Simulation summary

Al₂BaGe₂ (space group No. 139), Si_Ge, substituted fraction x = 1/10
functional: GGA-PBEsol
ΔE_sub: 0.23 eV